First-principles data

optB88-vdW//r2SCAN+rVV10 predicts that the reaction O-H* + Ru(cymene)(chd) → O-Ru(cymene)(chd·H)* (Ru(cymene)(chd) = (1,3-cyclohexadiene)(p-cymene)ruthenium) at a full inhibitor layer of acetic acid (bound by AcOH + OH* → C2H3O2* + H2O; 3.4 per nm²), less one molecule per cell, on amorphous SiO2 with 4.1 OH/nm² (1.45 nm² cell) (remark: not checked against measurements; an unconfirmed saddle; one patch of a glass that a learned potential made; the slab has a lower form) has a saddle-point energy relative to the isolated reactants of -0.58 eV, a ΔE‡ (from the adsorbed state) of 0.62 eV and a ΔETS = ETS(with inhibitor) − ETS(without inhibitor), best site on each surface of 0.40 eV. transition-state theory on optB88-vdW//r2SCAN+rVV10 predicts that the reaction [CH3O3S]* + Mo(CO)6 → [CH3O3S]Mo(CO)5* + CO at a full inhibitor layer of methanesulfonic acid (bound by MeSO3H + OH* → CH3SO3* + H2O; 3.6 per nm²) on amorphous Al2O3 with 7.2 OH/nm² (1.11 nm² cell, gas at 10 Pa) (remark: not checked against measurements; one patch of a glass that a learned potential made; the slab has a lower form; with estimated vibrations) has a log10 of the net rate per site in s⁻¹ at 150 °C, ignoring competing reactions of -9.4, a log10 of the net rate per site in s⁻¹ at 250 °C, ignoring competing reactions of -7.4 and a log10 of the net rate per site in s⁻¹ at 350 °C, ignoring competing reactions of -6.0.